Computed values

With HSE06 hybrid DFT, we obtain for C_{N} (next to 2 Al, 1 Ga and 3 Sc) in AlGa₃Sc₂N₆ (C2/m) (substitution level 1/18) a calculated widest gap near the Fermi level of 2.336 eV and a calculated gap between filled and empty levels of 0.000 eV.